Computed values

An ultrathin sheet of GaSe (C2/m) (2 ML) was studied in rev-vdW-DF2, where its mean electron mass equals 0.32 m_e.

Within PBE, Mg2Zn3CdO6 (Cm) is found to have a mean electron mass of 0.21 m_e.

Within LDA, an ultrathin sheet of WSSe (R3m) (3 ML) (remark: doubtful) is found to have a mean electron mass of 0.66 m_e.

Within PBE, Ga2Al2SbAs3 (Fmm2) (remark: doubtful) is found to have a mean electron mass of 0.13 m_e.